{"compound": "Ag3Bi", "space_group": "Pmmn", "system": "on the lattice of Ag3Sb", "method": "HSE", "computed band gap [eV]": 0.00}
{"compound": "GeNb2SiSb2", "space_group": "P-4m2", "method": "GGA-PBEsol", "C33 [GPa]": 275.6, "C44 [GPa]": 103.5, "direction-averaged ωp [eV]": 2.328, "unscreened plasma energy in the basal plane [eV]": 2.338, "c-axis Drude plasma frequency [eV]": 2.309, "direction-averaged ρλ [10⁻¹⁶ Ω m²]": 44.31}